First-principles data

Within ωB97X-D3(BJ), the pre-reaction complex of the gas-phase ligand exchange NiCl2 + SiH(CH3)3 → NiHCl + SiCl(CH3)3 (triplet state) is found to have a silicon–chlorine distance for the bond that the reaction forms of 3.71 angstrom and a Mayer bond order of the Si–Cl bond formed in the reaction of 0.00.
Within ωB97M-V/C-PCM//B3LYP-D4, the aqueous cleavage of the Ge-Si bond of Ge(OH)2-Si on an edge of a ten-atom cage cut from silicon and capped with H, as on a (100) face, with Si elsewhere (a cluster model of SiGe) by OH⁻ (3 additional explicit H₂O, etchant at 1 mol L⁻¹, associative reaction path) (remark: this method missed its lab check) is found to have a free energy of the pre-reaction complex with respect to the isolated reactants at 25 °C of -1.3 kJ mol⁻¹, a ΔG‡(TS1) vs. separated reactants (Ge–O formation, 25 °C) of 30.3 kJ mol⁻¹, a relative free energy ΔG of the adduct IM1 at 25 °C (separated reactants taken as zero) of 12.7 kJ mol⁻¹, a ΔG of the second intermediate vs. separated reactants (bond broken, new group bound to the center, 25 °C) of 33.9 kJ mol⁻¹, a TS3 free energy referenced to the free reactants (H transfer, 25 °C) of 59.2 kJ mol⁻¹ and a ΔGPC relative to isolated reactants (T = 25 °C) of 4.9 kJ mol⁻¹.
Within r2SCAN ΔSCF on r2SCAN+rVV10 geometries, a Cl atom (bonded to W) of intact adsorbed WCl5 on clean TiN(100) (surface concentration Γ = 0.86 nm⁻²) (remark: its lab check passed, but had no case like this; a charge-transfer final state, so the main line may lie higher; may include a change of magnetic state) is found to have a binding energy of the Cl 2p3/2 photoemission line (zero at the Fermi level, calibrated using one measured line) of 197.67 eV.
Bi on La's site in hexagonal La2O3 [P-3m1] (net spin 0 μB at charge +2 and 1 μB at charge +1) was studied in DFT (r2SCAN) (remark: one charge is never the lowest (negative U); such values missed their lab check), where its lattice relaxation energy in charge state +1, starting from the relaxed structure of charge state +2 equals 1.48 eV.
Within rev-vdW-DF2//r2SCAN+rVV10, the reaction Al* + 3 F* + Hacnac(g) → Al vacancy + AlF2(acnac)(g) + HF(g) (acnac = 4-iminopent-2-en-2-olate) at a top Al atom (originally bonded to 6 F) on α-AlF3(01-12) at its sixfold site (1.92 nm² cell) (remark: r2SCAN+rVV10 missed its lab check on which materials etch) is found to have a net reaction energy per atom removed of 3.87 eV.
The removal of one surface atom as YF3(g) on fluorinated bixbyite Y2O3(111), with 3.1 bridging F per nm², after adsorbing 4.1 HF per nm² (1.94 nm² cell) was studied in r2SCAN+rVV10 (remark: not checked against measurements; a rebuilt layer, which a real surface needn't reach; an upper bound), where its removal energy at the easiest site found, with any ligands taken from the surface equals 7.25 eV.
Within DFT (r2SCAN), an O atom (bonded to 2 In and 1 Zn at 1.95 to 2.11 Å) in amorphous In-Ga-Zn oxide (In:Ga:Zn = 5:1:6) (defect-free, quenched sample 6) (remark: such values missed their lab check; a learned potential made the glass) is found to have an electric quadrupole coupling constant C_Q of the O-17 nucleus of -5.09 MHz and an asymmetry parameter η of the electric field gradient tensor of 0.87.
Within DFT (r2SCAN), an O atom (bonded to 4 In; 3.04 Å from the defect) at an O vacancy with one H 2.3 Å away (charge -1; as H on metal; the missing O was bonded to 4 In; the metals nearest to the vacant site are Ga at 1.6 Å, In at 2.2 Å, In at 2.3 Å, In at 2.6 Å and In at 3.7 Å) in a-InGaO (In:Ga = 3:1) (remark: not checked against measurements; a learned potential made the glass; it may ionize in a larger cell; metals trap two of the electrons, and in HSE06 such forms are almost never as stable as charge +1; without the cell's charged background, about 0.2 eV higher per unit of positive charge; with the core hole its sign may differ) is found to have an initial-state ΔBE(O 1s) vs. the O mean in the defect-free film of 0.63 eV and an O 1s BE shift (initial state only, same atom, defective minus pristine) of 0.11 eV.
Within optB86b-vdW, a 5-layer stack of BN in Ab Ca Ab Bc Cb stacking (sites labeled bottom to top, uppercase for anions and lowercase for cations) (remark: not checked against measurements; this method probably binds layers somewhat too strongly) is found to have an areal binding energy per interlayer interface of 25.49 meV/Å^2.
substitutional nitrogen (N_O) near the interface in an amorphous Al2O3-on-InGaZnO4 stack, both layers amorphous (distance to interface 2 = 6.6 Å, in a-InGaZnO4, nearest neighbors 2 × Ga, 1 × In, 1 × Zn) was studied in DFT (r2SCAN) (remark: one site in one model; one charge is only metastable; the glass itself may hold the carrier; includes a wider rearrangement of the stack; not converged with the cell's size; an unsure charge correction; the same calculation in HSE06 missed its lab check), where its Fermi level above the amorphous InGaZnO4 VBM at which charge states +4 and +3 have equal formation energy equals 1.77 eV.
Within hybrid DFT (HSE06), a F–La defect pair (F_O–La_Hf) in polar orthorhombic hafnium oxide [Pca2_1] (charge +1, spin 1/2, on the O site with 3 Hf at a mean 2.10 Å, about C1 symmetry, nucleus: O with 1 O at 2.07 Å, 2 Hf at 2.09 to 2.10 Å and 1 La at 2.31 Å, with the most spin) (remark: a lower, rearranged state exists; the electron may be partly the host's own) is found to have a p-projected spin magnetization within the atom's PAW sphere of 0.451 electrons.
An O atom (bonded to 3 In; 3.39 Å from the defect) at an O vacancy holding one H (charge -1; as H on metal; the missing O was bonded to 4 In; nearest metals In at 2.0 Å, In at 2.0 Å, In at 2.5 Å, In at 2.5 Å and Zn at 3.4 Å) in amorphous In-Ga-Zn oxide (In:Ga:Zn = 10:1:1) was studied in DFT (r2SCAN) (remark: such values missed their lab check; a learned potential made the glass; it may ionize in a larger cell; metals trap two of the electrons, and in HSE06 such forms are almost never as stable as charge +1), where its electric quadrupole coupling constant C_Q of the O-17 nucleus equals 4.82 MHz and its asymmetry parameter η of the electric field gradient tensor equals 0.39.
Within DD-PBE0 on HSE06 geometries, a substitutional Ir impurity at the Ga site (Ir_Ga) in zinc-blende gallium arsenide [F-43m] (charge 0, spin 1, about Cs symmetry, nucleus: Ga with 4 As at 2.45 to 2.49 Å, 3.99 Å from the atom with the most spin, mean of 2 alike) (remark: the ground state is unsure; the isotropic part lacks core polarization) is found to have a ⁶⁹Ga isotropic hyperfine coupling of 39.1 MHz and a dipolar hyperfine coupling T(⁶⁹Ga) (A∥ = A_iso + 2T) of 2.07 MHz.
the reaction W((CH3)3CN)2(N(CH3)2)2* → W((CH3)3CN)(N(CH3)2)2* + (CH3)3CN* on W(110) was studied in harmonic transition-state theory on r2SCAN+rVV10//rev-vdW-DF2 (remark: the same calculation in rev-vdW-DF2 missed its lab check on barriers), where its base-10 logarithm of the forward reaction rate constant in s⁻¹ at 200 °C equals 8.2, its base-10 logarithm of the forward reaction rate constant in s⁻¹ at 300 °C equals 9.2, its base-10 logarithm of the forward reaction rate constant in s⁻¹ at 400 °C equals 9.8, its base-10 logarithm of the per-site reverse rate constant in s⁻¹ at 300 °C and unit coverages equals -9.2 and its log10 of the reactive sticking probability at 300 °C equals 0.0.
Within rev-vdW-DF2, the Ir(C2H4)2(acetylacetonato) complex on Ir(211) pre-dosed with 7.7 CO per nm² (1.82 nm² cell, acac: acetylacetonate) (remark: this method missed its lab check on clean surfaces; it may split as it lands) is found to have an E_ads − E_ads(clean surface), positive if weaker of 2.27 eV.
Within r2SCAN+rVV10, a one-layer AlInS2Se sheet isostructural with α-In2Se3, atomic layers S-Al-Se-In-S counted from the bottom (fixed-lattice homogeneous reversal starting from fourfold metal below and sixfold above, s the path length over all atoms, polar form whose fourfold metal lies below) (remark: not checked against measurements) is found to have an electrostatic potential jump across the slab at s = 2.5 Å, top minus bottom vacuum of -0.09 V, an electrostatic potential jump across the slab at s = 2.87 Å, top minus bottom vacuum of 0.51 V, an electrostatic potential jump across the slab at s = 3.24 Å, top minus bottom vacuum of 0.95 V, an electrostatic potential jump across the slab at s = 3.58 Å, top minus bottom vacuum of 1.22 V, an electrostatic potential jump across the slab at s = 3.97 Å, top minus bottom vacuum of 1.43 V and an electrostatic potential jump across the slab at s = 4.33 Å, top minus bottom vacuum of 1.53 V.
Within DFT-PBEsol, polar orthorhombic (Pca21) ZrO2 with Sc on 6.25% of the cation sites and Cl on 3.12% of the anion sites (at zero stress, single quasirandom Zr30Sc2O62Cl2 supercell without domain walls, tensor axes: 1 long axis, 3 along P (P = 0 in fluorite)) (remark: not checked against measurements) is found to have an elastic stiffness constant C44 of 76 GPa, an elastic stiffness constant C55 of 78 GPa and an elastic stiffness constant C66 of 111 GPa.
A missing Si atom (v_Si) in hafnon (hafnium silicate) (charge +2, spin 2, about Cs symmetry, nucleus: O with 1 Si at 1.86 Å and 2 Hf at 2.28 to 2.30 Å, 4.56 Å from the atom with the most spin, mean of 2 alike) was studied in hybrid DFT (HSE06) (remark: a lower, rearranged state exists; the state is in doubt), where its smallest-magnitude principal value of the ¹⁷O hyperfine tensor equals 18.4 MHz, its ¹⁷O A-tensor eigenvalue of intermediate magnitude equals 19.5 MHz, its ¹⁷O HFC principal value Aii (greatest in magnitude) equals -75.9 MHz and its core spin-polarisation contribution to A_iso(¹⁷O) equals 27.4 MHz.
Within rev-vdW-DF2//r2SCAN+rVV10, the reaction HCl(g) → HCl(surface, split or whole) on HCl-exposed β-Si3N4(10-10) with 4.5 NH2/nm² and 4.5 NH/nm², after 6.0 HCl/nm² had adsorbed (A = 1.32 nm² per surface cell) (remark: not checked against measurements) is found to have an avg. reaction energy, zero to current coverage of -1.08 eV and an average reaction energy from 4.5 per nm² to this coverage of -0.80 eV.
An ordered monolayer of the phosphonic acid C6H7O3P (R-PO(OH)2 → RPO3H* + H*, R = phenyl, H* on a surface anion) on clean AlN(10-10) surface was studied in BEEF-vdW on rev-vdW-DF2 geometries (remark: this kind of calculation missed its lab check; at one density or more, protons moved, so the layer isn't quite the equation's product; at one density or more, the molecules pull a cation off the surface, and may etch it), where its most stable coverage by energy per molecule (among 2.59, 3.24 and 4.32) equals 3.24 molecules/nm².
Within RPBE//rev-vdW-DF2, the reaction RhCp(CO)2* → Rh(CO)2* + (Cp)* on Rh(211) precovered with 1.7 (Cp) per nm² (lateral cell area: 1.78 nm²) (remark: the layer rearranges into a higher form than its reference, and a lower one may exist; the search may have missed a lower arrangement of the layer; the clean surface's value is doubtful) is found to have a transition-state energy relative to that on the clean surface, both referenced to the gas phase of 1.53 eV.
An O atom (bonded to H and C, and to Al of the surface; donating an H bond to O) of intact adsorbed MeOH on hydroxylated (0001)-oriented α-Al2O3 slab with 5.1 singly coordinated and 5.1 bridging OH groups per nm² (surface concentration Γ = 0.73 nm⁻²) was studied in r2SCAN on r2SCAN+rVV10 geometries (remark: a bond of the surface opens), where its atoms-in-molecules (AIM) charge on O in the ground state equals -1.29 e, its Bader charge of O with the core hole (hole charge included) equals -0.81 e and its Bader electrons gained by the adsorbate upon core-hole creation (overestimates the charge transfer) equals 0.17.
Within hybrid DFT (HSE06), hydrogen interstitial defect in a-In-Ta-O, In/Ta = 5/1 (3-site average, 1 In and 1 Ta neighboring the hydroxyl O, EF = EC, ½H2 reference) (remark: a learned potential made the glass; not checked against measurements; single trapped electrons weren't searched, and may be lower in hybrids) is found to have a formation energy in charge state +1 of -0.68 eV.
aqueous Si-Cl bond breaking on post-halogen-etch Si (Si(SiH3)3-Cl cluster) with HF as the attacking species (6 additional explicit H₂O, etchant at 1 mol L⁻¹, associative reaction path) was studied in PBE0-D3(BJ)/SMD//B3LYP-D4 (remark: this method missed its lab check; no saddle was found, so a constrained structure stands in for it), where its ΔG‡(TS1) vs. separated reactants (Si–F formation, 25 °C) equals 33.0 kJ mol⁻¹ and its G(TS2) − G(separated reactants) for the Si–Cl bond-breaking step at 25 °C equals 11.5 kJ mol⁻¹.